Calculated properties

- NbWO5 (P-1), (1-10) surface: r²SCAN+U vacuum work function 5.80 eV
- V3Ru4Si (R-3m), (11-23) surface: r2SCAN vacuum work function 4.23 eV
- SrAg2In2 (Pnma), (302) surface: r2SCAN vacuum work function 3.67 eV
- Mo2NiP (P2_1/m), (001) surface, ISPIN = 1: r2SCAN vacuum work function 3.70 eV
- A15 Mo3Ir, (110) surface: r2SCAN vacuum work function 4.30 eV
- TiCd (P4/nmm), (001) surface: r2SCAN vacuum work function 4.04 eV
- PmBi2 (Pnma), (102) surface: r2SCAN vacuum work function 4.29 eV
- SrAg8In4 (I4/mmm), (112) surface: r2SCAN vacuum work function 3.77 eV
- Ti3N2 (R-3c), (11-23) surface: r2SCAN vacuum work function 3.92 eV
- FePt2 (I4/mmm), (001) surface: r2SCAN vacuum work function 5.08 eV
- YRh3 (P6_3/mmc), (11-22) surface: r²SCAN+rVV10 vacuum work function 4.11 eV
- Ti3SiO (Cmcm), (130) surface: r2SCAN vacuum work function 3.89 eV